formula & case & method & remark & result \\
\hline
Nb at the coincidence interface of Cu(111) with Ta-terminated WC-type TaN(0001) & one solute atom per 0.66 nm², matched at 4:3 surface cells, rotated by 30°, TaN strained by -0.6% and -0.6% & RPBE & not checked against measurements; an idealized interface, with no sites tried inside the TaN & segregation energy from a substitutional site in bulk Cu (negative if bound) (most stable site) -0.80 eV \\
non-crystalline La2Si2O7 & one Ne atom, at one cell's bottleneck, in a ring of 4 La and 4 O atoms, centred 1.61 Å from the nearest atom of the undisturbed glass, closest contact Ne to O 2.23 Å & PBE0-D3(BJ) on r2SCAN+rVV10 geometries & not checked against measurements; a learned potential made the glass; bonds of the glass change & barrier to permeation (highest point of the easiest path through the glass, relative to the free gas) 1.42 eV; barrier to diffusion (highest point of the easiest path through the glass, relative to the lowest site) 1.18 eV \\